{"compound": "a-InGaZnO4 at a low density of 4.75 g/cm³", "system": "Ga atom (bonded to 4 O; 3.38 Å from the defect) at interstitial H (charge +1; as a hydroxyl; nearest metals Ga at 2.4 Å, Zn at 2.6 Å, Ga at 3.2 Å, In at 3.2 Å and Ga at 3.4 Å)", "method": "r2SCAN meta-GGA", "remark": "not checked against measurements; a learned potential made the glass; includes a lasting rearrangement of the glass; without the cell's charged background, about 0.2 eV higher per unit of positive charge; with the core hole its sign may differ", "initial-state Ga 1s binding-energy shift (relative to its element's mean in the defect-free film) [eV]": -0.09, "initial-state Ga 1s binding-energy shift (relative to the same atom without the defect) [eV]": -0.06}